hybrid DFT (HSE06) predicts that Cu2Co in P-3m1 has a near-Fermi-level density of states (DOS, window half-width ≈ 0.2 eV) of 0.311 states/eV per atom, a degree of spin polarisation around EF of -31.48 % and a highest spin moment of any atom of 2.083 μB.

DFT (r2SCAN) predicts that Cu9Ag2AlNi3 in Cm has a net spin moment of 0.1 Bohr magnetons per atom.

hybrid DFT (HSE06) predicts that MnTlAgTe2 in F222 (external pressure of 1 GPa) has an a of 6.204 Å, a b of 6.199 Å, a c of 14.95 Å, a calculated density of 7.188 g/cm^3, a ⟨dNN⟩ of 2.987 Å and a minimum first-shell coordination distance d_min of Te of 2.816 Å.

DFT (PBEsol) predicts that Sn2Pb4S3Se3 in Cm ((100) biaxial strain, ε = -0.5%) has an atomic volume of 26 A^3/atom.

MACE-MPA-0 (machine-learned potential) predicts that InGd3Mg2 in Cmmm has a formation energy per atom of -0.2 eV atom⁻¹.

DFT (r2SCAN) gives Sn7S2Se2Te3 in C2/m an avg. NN distance at the Sn site (6 neighbors) of 3.068 Å.

DFT (r2SCAN) predicts that Zr2Hf3N4 in C2/m (external pressure of 5 GPa) has an a of 10.52 Å, a b of 3.178 Å, a c of 7.868 Å, a calculated density of 11.18 g/cm^3, a ⟨dNN⟩ of 2.214 Å and a minimum first-shell coordination distance d_min of Hf of 2.198 Å.

r2SCANh predicts that GaIn5P5As in P3m1 has an atomic volume of 25 A^3/atom.

DFT (r2SCAN) predicts that In2Al4As5Sb in P3m1 (+1% biaxial strain in the (0001) plane) has a me* of 0.10 m0.

PET-OMAD-S (machine-learned potential) gives Ga5Sc4Ba in P4/mmm a VRH shear modulus G of 26.40 GPa, an aggregate Young's modulus Y (VRH) of 69.61 GPa, a C11 of 71.16 GPa, a C12 of 61.11 GPa, a C13 of 55.90 GPa and a C33 of 87.69 GPa.

DFT (PBEsol) gives NiCo3Pt in R3m a near-Fermi-level density of states (DOS, window half-width ≈ 0.2 eV) of 1.130 states/eV per atom, a degree of spin polarisation around EF of -71.56 %, a VRH shear modulus G of 116.2 GPa, an aggregate Young's modulus Y (VRH) of 300.3 GPa, a C11 of 440.1 GPa and a C12 of 162.7 GPa.

HSE06+D3(BJ) predicts that C2H9N5O7 in P-1 has a calculated minimum vertical band gap of 3.047 eV.

r2SCAN+D3(BJ) gives C4H5F2NO2 in P21/c (external pressure of 4.5 GPa) a distance from carbon to the furthest atom in its first coordination sphere of 1.499 Å and a volume strain εV of -14.88 %.

PET-OMat-S (machine-learned potential) predicts that Ba2TiRuO6 in P4/mmm (P4/mmm order with 67% unlike pairs) has a relative energy E_rel (reference: Fm-3m ordering) of 9.029 meV per atom.

AM05 gives Na2LaSbTe3S in Pm a mh* (harmonic average over directions) of 0.504 m0.

DFT (PBEsol) predicts that CuBaAs in I41md has a formation energy per atom of -0.7 eV atom⁻¹.